Q: What does r2SCAN+rVV10 give for CeLiNS in P4/nmm?
A: The ρ is 4.93 g cm⁻³, the E_compound − E_competing phases is 31 meV per atom and the cohesive energy is 5.24 eV per atom.

Q: What does r²SCAN give for AuCd2F6Nb in P-31m?
A: The transparency bandwidth above the lowest plasmon energy is 0.53 eV, the hyperbolic bandwidth is 2.82 eV, the C*_ab is 14, the perceptual lightness L* is 83, the a* (redness/greenness) is -1 and the color coordinate b* is 14.

Task: estimate the r2SCAN+rVV10 result for Be2Ni3Y in Cmmm.
Answer: E_form -0.36 eV per atom

Task: estimate the HSE06+D3 result for ClISi in P21/m.
Answer: E_form -0.70 eV per atom

Q: What does HSE06 give for NaTa(BO3)2 in P-31c?
A: The calculated lowest direct bandgap is 5.82 eV and the calculated band gap with SOC is 5.53 eV.

Q: What does a learned potential, quasi-harmonic to first order, on a structure that the potential relaxed and DFT didn't give for Zn2V3IO12 in P21?
A: The MLIP-predicted CLTE at T = 300 K, averaged over the three axes is 10.4 10⁻⁶/K, the MLIP-predicted mean CLTE, 300 K to 1000 K is 11.3 10⁻⁶/K, the Grüneisen γ (300 K, ML potential) is 1.12 and the (∂P/∂T)_V at 300 K from a machine-learned interatomic potential is 3.16 MPa/K.

Task: estimate the PBE result for AsPdRh in P-62m.
Answer: magnetization M 0.00 Bohr magnetons per atom

Q: What does r²SCAN give for Cu3VSe4 in P-43m?
A: The ρ is 5.32 g cm⁻³, the E_compound − E_competing phases is -131 meV per atom and the cohesive energy is 3.88 eV per atom.

Task: estimate the r2SCAN+D4 result for C2ClN2S2Sc in C2/m.
Answer: cell volume per atom 21.9 Å³/atom

Q: What does vdW-DF-cx give for B1 AgCl?
A: The ρ is 5.78 g cm⁻³ and the E_compound − E_competing phases is -22 meV per atom.
Experiment gives it a density of 5.569 g/cm³ (295 K).

Q: What does r2SCAN+rVV10 give for BaS3 in P-421m?
A: The m*_DOS,e is 1.36 m₀, the lightest principal electron mass is 0.58 m₀, the electron effective mass in the heaviest direction is 2.64 m₀, the energy separation to the next conduction band at the CBM is 0.19 eV, the hole density-of-states effective mass is 2.29 m₀ and the m_h* along the lightest direction is 1.39 m₀.

Q: What does r²SCAN give for LuNi2Si2 in I4/mmm?
A: The planar-surface α_s is 41 %, the plasmonic figure of merit −ε′/ε″ at 633 nm is 0.26, the spectral reflectance at 633 nm is 51 %, the reflectance contrast between polarisations at 633 nm is 12 points and the plasma frequency anisotropy ω_p,mid/ω_p,max along the principal axes is 0.76.